Simulation summary

crystal & case & method & remark & result \\
\hline
reconstructed bare monoclinic HfO2(001) with O then replaced by 2 Cl at 5.7 per nm² & recoil ejection of HfCl2 from the surface, simulated at 0 K in a 1.06 nm² cell, one trajectory: HfCl2 (1 Hf-O and 2 Hf-Cl bonds to the surface, Hf 1.98 Å below the highest atom) kicked as a whole along the outward normal with 3.963 eV & r2SCAN molecular dynamics & may be off, as the trajectory didn't conserve energy well & gain in potential energy (at 596.02 fs) 3.12 eV; gain in potential energy (at 749.02 fs) 3.25 eV; gain in potential energy (at 887.02 fs) 3.30 eV \\
initially clean buckled-dimer Si(100)-p(2×2) with 10.2 Cl atoms added per nm² & one impact of a neutral 25 eV Kr atom, incidence normal to the surface, impact site 0.1 Å from the uppermost Si atom, passing 1.85 Å from Cl sitting 1.0 Å above the top and 0.10 Å from Si sitting at the top, target at 0 K, depths relative to the host's topmost atom, positive down & r2SCAN molecular dynamics & one trajectory, not a mean & gain in potential energy (at 665.1 fs) 8.56 eV; gain in potential energy (at 749.1 fs) 7.44 eV \\